r2SCAN ΔSCF on r2SCAN+rVV10 geometries run on clean Ru(0001) surface, C atom (in CO; bonded to O, and to 3 Ru of the surface) of reacted tricarbonyl(1,3-cyclohexadiene)ruthenium (split into C8H8O2Ru (on Ru) and CO (on Ru)), surface coverage 0.99 nm⁻² (remark: not checked against measurements; other products may be lower) finished: initial-state part of the C 1s shift (relative to C bonded to O and Ru in gaseous Ru(chd)(CO)3, after adding the adsorbate-free surface's work function) = 0.04 eV